{"compound": "GaAlO3", "space_group": "Pna21", "method": "the RPA on formation and cohesion (on r²SCAN's orbitals)", "RPA atomization energy per atom [eV per atom]": 5.41, "RPA formation energy [eV per atom]": -2.75}
{"compound": "Fe₇CoAlSn intermetallic", "space_group": "R3m", "method": "DFT-r2SCAN", "maximum magnetic moment on an individual atom [μ_B]": 2.88, "μ_0M [T]": 1.79, "magnitude of the spin polarization at the Fermi level [%]": 53, "energetic preference for ferromagnetism over the lowest-lying alternative ordering [meV per magnetic atom]": 34}